DFT results

Q: What does r2SCAN meta-GGA give for Al<sub>6</sub>TaTi<sub>5</sub> (#65)?
A: The unit-cell edge length a is 5.623 Å, the lattice parameter b is 8.148 Å and the c-axis lattice parameter is 8.444 Å.

Q: What does r2SCAN meta-GGA give for As substituting for Se (4-fold site) in Cr4TiSe8 (P-3m1) (1 in 16)?
A: The unit-cell edge length a is 7.229 Å, the c-axis lattice parameter is 5.921 Å, the ⟨d⟩ from the doped site to its 4 NNs is 2.550 Å and the relative change in volume per atom is -0.913 %.

Task: estimate the r2SCAN meta-GGA result for Al<sub>5</sub>Co (#164).
Answer: unit-cell edge length a 2.789 Å, c-axis lattice parameter 13.04 Å, calculated density 3.663 g/cc, mean NN distance 2.619 Å and minimum nearest-neighbour distance 2.450 Å

Task: estimate the r2SCAN meta-GGA result for Cu substituting for Si in NiSi2 (Fm-3m) (1 in 32).
Answer: unit-cell edge length a 5.373 Å, ⟨d⟩ from the doped site to its 4 NNs 2.456 Å and relative change in volume per atom -0.351 %

Q: What does r2SCAN meta-GGA give for Ga<sub>5</sub>Mg<sub>6</sub>N (#167)?
A: The unit-cell edge length a is 6.546 Å and the c-axis lattice parameter is 34.78 Å.

Task: estimate the r2SCAN meta-GGA result for Al<sub>Zn</sub> (site 1 of 2) in ordered Cd<sub>0.4</sub>Zn<sub>0.6</sub>O (#44) (1 in 9).
Answer: unit-cell edge length a 3.307 Å, lattice parameter b 16.77 Å, c-axis lattice parameter 4.800 Å, ⟨d⟩ from the doped site to its 4 NNs 1.795 Å and relative change in volume per atom -0.582 %

Task: estimate the r2SCAN meta-GGA result for GaTi<sub>2</sub>C MAX phase (#194).
Answer: unit-cell edge length a 3.068 Å and c-axis lattice parameter 13.35 Å
Experiment gives it a = 3.07, c = 13.52 Å (MAX phase).

Q: What does HSE06 hybrid DFT give for Cd substituting for In (site 2 of 2) in KYIn2Cl6 (R3) (1 in 6)?
A: The unit-cell edge length a is 7.709 Å, the c-axis lattice parameter is 19.75 Å, the ⟨d⟩ from the doped site to its 6 NNs is 3.095 Å and the relative change in volume per atom is -1.187 %.

Q: What does r2SCAN+rVV10 give for Li<sub>Ge</sub> in orthorhombic CuGeO<sub>3</sub> (1 in 6) (remark: not the ground state)?
A: The unit-cell edge length a is 8.095 Å, the lattice parameter b is 2.914 Å, the c-axis lattice parameter is 4.722 Å, the ⟨d⟩ from the doped site to its 4 NNs is 1.908 Å and the relative change in volume per atom is -4.386 %.

Q: What does r2SCAN meta-GGA give for W<sub>Ta</sub> in AlB2-type TaB<sub>2</sub> (#191) (1 in 8)?
A: The unit-cell edge length a is 3.086 Å, the c-axis lattice parameter is 3.306 Å, the ⟨d⟩ from the doped site to its 12 NNs is 2.426 Å and the relative change in volume per atom is -0.568 %.

Task: estimate the r2SCAN meta-GGA result for Zr<sub>W</sub> (site 1 of 3) in ordered Ta<sub>0.5</sub>Nb<sub>0.5</sub>W<sub>2</sub>Mo (#115) (25% Zr).
Answer: unit-cell edge length a 4.559 Å, c-axis lattice parameter 6.490 Å, ⟨d⟩ from the doped site to its 8 NNs 2.829 Å and relative change in volume per atom 3.830 %

Q: What does r2SCAN meta-GGA give for B<sub>5</sub>N<sub>4</sub>P (#44)?
A: The unit-cell edge length a is 2.690 Å, the lattice parameter b is 13.60 Å and the c-axis lattice parameter is 3.802 Å.